r2SCAN+D3(BJ) run on ScCu2InO4 [No. 164] finished: polycrystalline shear modulus in the Voigt-Reuss-Hill approximation = 43.76 GPa, Hill Young's modulus EH = 119.5 GPa, elastic stiffness coefficient c11 = 209.8 GPa, elastic stiffness coefficient c12 = 78.82 GPa, elastic stiffness coefficient c13 = 111.3 GPa
PW91 run on La2TeI2, atomically thin sheet finished: vacuum work function = 3.86 eV